At the r2SCAN+SOC level, a (0 1 0) slab of WSb2S (C2/m, monoclinic) (t_film = 7.9 Å) shows a density of electronic states g(E) within roughly 0.2 eV on either side of the Fermi level of 0.509 states/eV per atom.
At the DFT (r2SCAN) level, a (10-10) slab of ScHf2Rh4Zn (R-3m, rhombohedral) (t_film = 5.2 Å) (remark: doubtful) shows a density of electronic states g(E) within roughly 0.2 eV on either side of the Fermi level of 0.553 states/eV per atom.
At the DFT (r2SCAN) level, Cu5Sn (Cmmm, orthorhombic) shows a density of electronic states g(E) within roughly 0.2 eV on either side of the Fermi level of 0.278 states/eV per atom.
At the hybrid DFT (HSE06) level, a (0 0 1) slab of Au3Ag6In2 (C2/m, monoclinic) (t_film = 10.1 Å) (remark: doubtful) shows a density of electronic states g(E) within roughly 0.2 eV on either side of the Fermi level of 0.257 states/eV per atom.
According to DFT (r2SCAN), a (11-20) thin film of AuSnAs (thickness ≈ 8 Å, indices referred to the ordered cell, Ag substituted for the outermost Au) has a density of electronic states g(E) within roughly 0.2 eV on either side of the Fermi level of 0.451 states/eV per atom.
According to HISS, a (1 1 0) slab of Ni3ZnAl2 (P4/mmm, tetragonal) (t_film = 4.1 Å) has a density of electronic states g(E) within roughly 0.2 eV on either side of the Fermi level of 0.392 states/eV per atom.
At the DFT-PBEsol level, a (0001) thin film of NbAu4 (parent-cubic {111} orientation, thickness of about 12 Å, with replacement of the outermost gold by nickel) shows a density of electronic states g(E) within roughly 0.2 eV on either side of the Fermi level of 1.752 states/eV per atom, a spin polarisation in the vicinity of the Fermi level of -64.87 % and a maximum spin magnetic moment on a single atom of 0.627 μB.
According to DFT (r2SCAN), a (1 1 0) slab of Mg3IrAu2 (P4/mmm, tetragonal) (t_film = 11.0 Å) has a density of electronic states g(E) within roughly 0.2 eV on either side of the Fermi level of 0.374 states/eV per atom.
At the rMS-RPBEl level, a (100) thin film of TaVMo (thickness ≈ 8 Å, indices referred to the ordered cell, Cr substituted for the outermost V) shows a density of electronic states g(E) within roughly 0.2 eV on either side of the Fermi level of 0.837 states/eV per atom, a spin polarisation in the vicinity of the Fermi level of 23.30 % and a maximum spin magnetic moment on a single atom of 2.935 μB.
According to r2SCAN+rVV10, the (110) surface of MnAl (Pm-3m) (18.5 Å film) has a density of electronic states g(E) within roughly 0.2 eV on either side of the Fermi level of 0.492 states/eV per atom, a spin polarisation in the vicinity of the Fermi level of -34.53 % and a maximum spin magnetic moment on a single atom of 3.891 μB.
At the mBEEF level, NbIrB3 (Cmcm, orthorhombic) shows a density of electronic states g(E) within roughly 0.2 eV on either side of the Fermi level of 0.260 states/eV per atom.
According to r2SCAN+D3(BJ), a 2D form of Ta3CSe3 (R-3, rhombohedral) (number of layers: 1) (remark: doubtful: the average over energy may be far from the value at the Fermi level itself, and can even change the other way) has a density of electronic states g(E) within roughly 0.2 eV on either side of the Fermi level of 0.362 states/eV per atom.